Within PBE0, ordered Si0.5Sn0.5 (space group F-43m) is found to have a calculated energy gap of 1.76 eV. Within PET-OMAD-S (machine-learned potential), Zr4AlInN2 (space group P-6m2) is found to have a shear modulus (VRH average) of 80.12 GPa, a VRH Young's modulus of 199.6 GPa, an elastic constant C11 of 233.1 GPa, an elastic constant C12 of 78.09 GPa, an elastic constant C13 of 81.46 GPa and an elastic constant C33 of 230.3 GPa. Cu2NCl (space group P-4m2) was studied in SevenNet-l3i5 (machine-learned potential) (remark: doubtful: it relaxed to a cell whose proportions differ from the given one's by over 8%), where its softest optical mode frequency at q = 0 (negative if unstable) equals 55.01 cm⁻¹. In the lab, MnSb (P63/mmc) shows a formation enthalpy of -27.2 kJ/mol (hexagonal, 298 K). Within r2SCAN, MnSb (space group P63/mmc) (started as P63/mmc) (remark: doubtful: it includes the strain energy of another functional's geometry) is found to have a ΔH_f of -0.18 eV/atom. Within GFN1-xTB (tight binding), Ge3Si2C (space group Imm2) (+1.5% uniaxial strain along [001]) is found to have a density of electronic states g(E) within roughly 0.2 eV on either side of the Fermi level of 0.031 states/eV per atom, a strain energy per atom of 1.206 meV/atom and a uniaxial stress (tension positive) of 1.354 GPa. CoNiGe2 (space group Pmn21) (+2% biaxial strain in the (001) plane) was studied in PET-OMAD-S (machine-learned potential), where its strain energy per atom equals 5.960 meV/atom and its direction-averaged in-plane stress σ_ip (positive for tension) equals 3.633 GPa. Within PBEsol, Sn2GeSiO8 (space group I-4) (+1.5% biaxial strain in the (100) plane, other dimensions held) is found to have a strain energy per atom of 5.076 meV/atom and a direction-averaged in-plane stress σ_ip (positive for tension) of 5.678 GPa. Ca2PbSnO6 (space group P4/mmm) was studied in PBEsol, where its density of electronic states g(E) within roughly 0.2 eV on either side of the Fermi level equals 0.015 states/eV per atom. Within SevenNet-0 (machine-learned potential), CsLaCl4 (space group R-3m) (at 1.5 GPa) is found to have a softest optical mode frequency at q = 0 (negative if unstable) of 45.53 cm⁻¹. Within HSE06@PBE, Li2Si2O5 (space group Ccc2) (+2% biaxial strain in the (001) plane) is found to have a calculated energy gap of 6.99 eV. Within PET-OMAD-S (machine-learned potential), Cd3SeTe2 (space group P3m1) is found to have a softest optical mode frequency at q = 0 (negative if unstable) of 27.12 cm⁻¹. Within GFN1-xTB (tight binding), Ag2I3 (space group R-3c) (at 4.5 GPa) is found to have an atomic volume of 29.3 Å³ per atom. CsNaI2 (space group P-3m1) was studied in PBE, where its atomic volume equals 46.2 Å³ per atom. Within PBEsol, TiTaCoAl3 (space group Amm2) is found to have a density of electronic states g(E) within roughly 0.2 eV on either side of the Fermi level of 0.738 states/eV per atom, a degree of spin polarisation around E_F of -16.86 % and a max. atomic spin moment m_s of 0.606 Bohr magnetons. L12 PdFe3 (space group Pm-3m) was studied in r2SCAN+rVV10, where its magnetic moment per atom equals 2.30 μB per atom. In the lab, HfS2 (P-3m1) shows a band gap of 1.96 eV (indirect). Within PBE0, 1T-HfS2 (space group P-3m1) is found to have a calculated energy gap of 2.36 eV. RuCoNiSi6 (space group P3m1) was studied in r2SCAN (remark: doubtful: it includes the strain energy of another functional's geometry), where its ΔH_f equals -0.36 eV/atom. Within PBE, YIn2AlO6 (space group R3) (+1.6% uniaxial strain along [0001]) is found to have a CBM effective mass of 0.29 mₑ. In2GaYN4 (space group Pm) (-2% uniaxial strain along [001]) was studied in r2SCAN, where its cell length a equals 5.569 Å, its lattice parameter b equals 3.542 Å, its lattice parameter c equals 6.074 Å, its mass density equals 6.158 g/cm^3, its mean nearest-neighbour (NN) spacing equals 2.068 Å and its shortest In–neighbor distance in the first coordination shell equals 2.151 Å. Within PET-OMat-S (machine-learned potential), Al3V3N8 (space group P-6) is found to have a bulk modulus K of 163 GPa. Sc3Al2GaN6 (space group Pmm2) was studied in vdW-DF2, where its CBM effective mass equals 0.40 mₑ. TmCr4Al8 (space group I4/mmm) was studied in PBE, where its atomic volume equals 15.4 Å³ per atom. CaMnP2O7 (space group P-1) was studied in r2SCAN, where its max. atomic spin moment m_s equals 4.610 Bohr magnetons. When unstrained HgS (red, P3121) is measured, the density is 8.09 g/cm³ (298 K). When unstrained HgS (α, cinnabar, P3121) is measured, a = 4.149, c = 9.495 Å. cinnabar (HgS) (-1% biaxial strain in the (0001) plane) was studied in PBE+D3(BJ), where its cell length a equals 4.124 Å, its lattice parameter c equals 9.574 Å, its mass density equals 8.220 g/cm^3, its mean nearest-neighbour (NN) spacing equals 2.413 Å, its shortest Hg–neighbor distance in the first coordination shell equals 2.413 Å and its longest center-to-vertex distance in the Hg coordination polyhedron equals 2.413 Å.